Calculated properties

Compound; System; Theory; Remark; Attacked-Sr Bader charge [e]; Bader charge q(O) of the leaving atom [e]
a-SrTiO3; reaction Sr-O + H2 → Sr-H + H-O of one molecule with one Sr-O bond, at one 2.47 Å bond picked for a low product, with the attacked Sr bonded to 8 O, and the leaving O to 1 Ti and 2 Sr at angles of 102° and 117° to the bond, before the molecule comes; r2SCAN+rVV10; a learned potential made the glass; 1.65; -1.17